Calculated properties

tetragonal MgLa2O4 (I4/mmm) (+1.6% equibiaxial strain in (001)) was studied in LAK (remark: doubtful), where its direction-averaged hole mass m_h (harmonic mean) equals 2.364 m0.
tetragonal Al5GaN6 (P4/mmm) was studied in DFT (r2SCAN) (remark: doubtful), where its direction-averaged hole mass m_h (harmonic mean) equals 0.595 m0.
cubic Au4OS (P-43m) was studied in PBE+U, where its direction-averaged hole mass m_h (harmonic mean) equals 0.380 m0.
Within LAK, Mg4ZrSnO8 (P2/m) (+3% biaxial strain in the (001) plane) (remark: doubtful) is found to have a direction-averaged hole mass m_h (harmonic mean) of 1.575 m0.
Within DFT-PBE, In2AlN3 (I-4m2) is found to have a direction-averaged hole mass m_h (harmonic mean) of 0.165 m0, a G_Hill of 67.73 GPa, a modulus of elasticity (Hill average) of 175.5 GPa, an elastic stiffness c11 of 257.4 GPa and an elastic stiffness c12 of 54.25 GPa.
cubic BaSrHf2O6 (Fm-3m) was studied in LDA (VWN) (remark: doubtful), where its direction-averaged hole mass m_h (harmonic mean) equals 1.248 m0.
cubic Cs2IBr (Fm-3m) was studied in RPBE (remark: doubtful), where its direction-averaged hole mass m_h (harmonic mean) equals 1.130 m0.
Within DFT-PBEsol, a nanosheet of Sb2O2ClBr (+4.8% in-plane uniaxial strain perpendicular to the shortest lattice vector) is found to have a direction-averaged hole mass m_h (harmonic mean) of 0.943 m0 and a σ_2D (uniaxial, tensile positive) of 1.552 N/m.
Within DFT (LDA), half-Heusler TaFeSb (F-43m) is found to have a direction-averaged hole mass m_h (harmonic mean) of 0.924 m0.
tetragonal ZrSiO4 (P4/nbm) was studied in DFT-PBEsol (remark: doubtful), where its direction-averaged hole mass m_h (harmonic mean) equals 1.880 m0.
tetragonal WO3 (P4/nmm) was studied in DFT-PBE (remark: doubtful), where its direction-averaged hole mass m_h (harmonic mean) equals 1.606 m0.
Within DFT (LDA), hexagonal YSeH (P-6m2) (+1% equibiaxial strain in (0001)) is found to have a direction-averaged hole mass m_h (harmonic mean) of 0.192 m0.